Computed values

* LaTlSeTe in No. 187: PBEsol theoretical lowest direct bandgap 1.821 eV
* ScCd2Zn in No. 225: PBEsol density of electronic states g(E) within roughly 0.2 eV on either side of the Fermi level 0.354 states/eV per atom, mean carrier speed at the Fermi energy 7.144 10⁵ m/s, GH 26.56 GPa, Hill-averaged Young's modulus 71.61 GPa, elastic stiffness c11 92.99 GPa, elastic stiffness c12 71.24 GPa
* Cu2HgGeSe3Te in Cm: vdW-DF-C09 density of electronic states g(E) within roughly 0.4 eV on either side of the Fermi level 0.136 states/eV per atom
* Zn6Hg2S6TeSe in No. 44, (001) biaxial strain, ε∥ = +1.6%, ε⊥ = 0: PBEsol reciprocal of the direction-averaged inverse hole effective mass 0.212 mₑ, energy difference ΔE with respect to the unstrained lattice 4.523 meV per atom, average in-plane stress (σxx + σyy)/2 (tensile > 0) 2.160 GPa
* antifluorite Mg2Ge in Fm-3m: HSE06 theoretical lowest direct bandgap 1.768 eV, optical transition energy (median) 3.445 eV [experiment: smallest direct gap = 1.6 eV (fluorite, Γ15 to Γ1 transition, from optical spectra)]
* Hf3TiRh4As4 in No. 6: PET-OMat-S (machine-learned potential) volume 16.1 Å^3/atom
* MoNiAg2Al6 in No. 38, pressurized to 6 GPa: LDA density of electronic states g(E) within roughly 0.2 eV on either side of the Fermi level 0.324 states/eV per atom
* ordered Sr0.25Ca0.75Cu in No. 156, +1% [1-100] uniaxial strain: HSE06 density of electronic states g(E) within roughly 0.2 eV on either side of the Fermi level 0.435 states/eV per atom
* X2-Sc2SiO5, (001) plane strained biaxially by -0.75%: PBEsol energy difference ΔE with respect to the unstrained lattice 1.176 meV per atom, average in-plane stress (σxx + σyy)/2 (tensile > 0) -2.051 GPa
* CuAlC4N4 in No. 215: v2-sregTM (remark: doubtful) reciprocal of the direction-averaged inverse hole effective mass 5.592 mₑ
* LuMg2La in Fm-3m: r2SCAN volume 28.5 Å^3/atom
* In3GaNSb3 in No. 6: r2SCAN density of electronic states g(E) within roughly 0.2 eV on either side of the Fermi level 0.111 states/eV per atom
* HfCr4In3 in No. 123: PET-OMat-S (machine-learned potential) formation enthalpy 0.32 eV atom⁻¹
* GdYO4 in No. 8, at the lattice parameters of LuYO4: HSE06 effective mass of electrons 0.95 mₑ
* AuGaTe2 in No. 122: r2SCAN crystal density 7.215 g/cm^3, average nearest-neighbor distance 2.675 Å, lattice parameter a 6.256 Å, unit-cell edge length c 12.28 Å, average of the 4 shortest interatomic distances from the Au site 2.727 Å
* BaP3 in No. 14: revTPSS strong optical absorption onset E_onset at 10 μm⁻¹ 1.913 eV, reflectivity at 589 nm 39.07 %, n at 589 nm 4.130, Im(ñ) at 589 nm 0.892, n at 193 nm 1.900, Im(ñ) at 193 nm 2.199
* FePtSi in No. 194: rev-vdW-DF2 net magnetic moment μ 0.79 μ_B/atom
* C12H14MnN4O14 in No. 2, pressurized to 1 GPa: HSE06 maximum spin magnetic moment on a single atom 4.160 μB
* Rh2Co in No. 12, -0.75% [010] uniaxial strain: PBEsol volume 12.6 Å^3/atom
* Hf3Ru4Al in No. 166: rev-vdW-DF2 theoretical energy gap 0.00 eV
* Ta3Rh in No. 63: r2SCAN+SOC density of electronic states g(E) within roughly 0.2 eV on either side of the Fermi level 0.727 states/eV per atom
* Fe4PdPtB4 in No. 83, magnetic moments reversed on every other (001) plane: HISS net magnetic moment μ 0.00 μ_B/atom
* Ta4RuCo7 in P2/m, +1.2% biaxial strain in the (001) plane: SevenNet-0 (machine-learned potential) volume 13.1 Å^3/atom
* BaVCl6 in No. 148, moments aligned in the same direction: LDA volume 21.9 Å^3/atom
* Rh3Ni3Ru2Al8 in P4/mmm, P4/mmm order with 50% unlike pairs: PBEsol formation enthalpy -0.84 eV atom⁻¹
* K2NiF4-type Sr2RuO4, pressurized to 15 GPa: MS1 density of electronic states g(E) within roughly 0.2 eV on either side of the Fermi level 0.436 states/eV per atom
* HfMnRhCo in No. 216: r2SCAN bulk modulus K 172 GPa
* La2Rh2PdSi3 in No. 38: PET-MAD-S 1.6 (machine-learned potential) frequency of the lowest Γ-point optical mode (negative values denote imaginary frequencies) 81.51 cm^-1
* CsUAuSe3 in No. 63: PBEsol+SOC maximum spin magnetic moment on a single atom 1.700 μB, largest absolute orbital contribution to an atom's magnetic moment 2.586 μB
* Re3Pd5 in No. 65: r2SCAN volume 14.7 Å^3/atom
* RuIn3 in No. 136, (110) plane strained biaxially by +1%: r2SCAN volume 22.9 Å^3/atom
* Rh7Ag in No. 225, (001) plane strained biaxially by +2.4%: optB86b-vdW density of electronic states g(E) within roughly 0.2 eV on either side of the Fermi level 1.651 states/eV per atom